DFT results

Within PW91, In2GaAlN4 (No. 40) (remark: doubtful: it includes the strain energy of another functional's geometry) is found to have an energy relative to the ordered I-4 structure of 21.06 meV/atom.
Within GGA-PBEsol, ZnGa2Te4 (No. 39) (remark: doubtful: it includes the strain energy of another functional's geometry) is found to have an energy relative to the ordered I-4 structure of 7.992 meV/atom.
Within r²SCAN, HgIn2Te4 (No. 39) is found to have an energy relative to the ordered I-4 structure of 9.307 meV/atom.
Within GGA-PBEsol, Ag2MgGeS4 (No. 39) is found to have an energy relative to the ordered I-4 structure of 9.853 meV/atom.
Ag2AlGaSe4 (No. 121) was studied in r²SCAN (remark: doubtful: it includes the strain energy of another functional's geometry), where its energy relative to the ordered I-4 structure equals 35.95 meV/atom.
Within PBE+D3(BJ), ZnGa2Se4 (Fmm2) is found to have an energy relative to the ordered I-4 structure of 5.809 meV/atom.
BaSrTiSnO6 (P42/mmc) was studied in r²SCAN0 (remark: doubtful: it includes the strain energy of another functional's geometry), where its energy relative to the ordered I-4 structure equals -4.681 meV/atom.
Within r²SCAN, ZnIn2Se4 (Ama2) (remark: doubtful: it includes the strain energy of another functional's geometry) is found to have an energy relative to the ordered I-4 structure of 12.19 meV/atom.
Within GGA-PBEsol, ZnGa2S4 (No. 40) (remark: doubtful: it includes the strain energy of another functional's geometry) is found to have an energy relative to the ordered I-4 structure of 18.76 meV/atom.
Sn2Ge5Si (No. 39) was studied in SevenNet-l3i5+D3(BJ) (machine-learned potential), where its energy relative to the ordered I-4 structure equals 3.015 meV/atom.
BaSrZrTiO6 (P4/n) was studied in GGA-PBE (remark: doubtful: it includes the strain energy of another functional's geometry), where its energy relative to the ordered I-4 structure equals -3.990 meV/atom.
WZrS4 (No. 17) was studied in MS2 (remark: doubtful: it includes the strain energy of another functional's geometry), where its energy relative to the ordered I-4 structure equals -36.38 meV/atom.